Simulation summary

According to HSE06 ΔSCF on r2SCAN+rVV10 geometries, an N atom (in C6H18N3Si; bonded to 2 C and Si) of reacted SiH(NMe2)3 (split into C6H18N3Si (on N and Si) and H (on N)) on clean (0001) surface of β-Si3N4 (θ = 0.67 nm⁻²) (remark: its lab check passed, but had no case like this; the surface is metastable, as it has a lower form; other products may be lower) has a core-level N 1s binding energy (from the vacuum level of the adsorbate-free surface, calibrated to one measured line) of 403.88 eV and a core-level N 1s binding-energy shift (relative to the substrate's own line) of 1.22 eV.